formula & theory & remark & log10 of the rate per molecule in s⁻¹ under 100 Pa of the co-reactant (200 °C) & log10 of the rate per molecule in s⁻¹ under 100 Pa of the co-reactant (300 °C) & log10 of the rate per molecule in s⁻¹ under 100 Pa of the co-reactant (400 °C) \\
\hline
the gas-phase reaction SiMeCl3 + H2O → SiMeCl2(OH) + HCl & transition-state theory on r2SCAN-D4//PBE0-D3(BJ) & not checked against measurements; the barrier from the reactants' complex may be much higher & -5.2 & -3.9 & -2.9 \\
gas-phase reaction Ge(OiPr)4 + H2O → Ge(OH)(OiPr)3 + iPrOH & transition-state theory on ωB97M(2)//PBE0-D3(BJ) & not checked against measurements; the barrier from the reactants' complex may be much higher & -5.1 & -3.9 & -3.0 \\
the gas-phase reaction IrF6 + NH3 → IrF5(NH2) + HF & transition-state theory on ωB97M-V//PBE0-D3(BJ) & not checked against measurements; the barrier from the reactants' complex may be much higher & -3.3 & -1.8 & -0.7 \\
gas-phase reaction Ru(EtCp)Et(CO)2 + SiH4 → Ru(EtCp)H(CO)2 + SiH3Et & transition-state theory on ωB97M(2)//PBE0-D3(BJ) & not checked against measurements; oxidative addition wasn't searched & -32.3 & -26.2 & -21.9 \\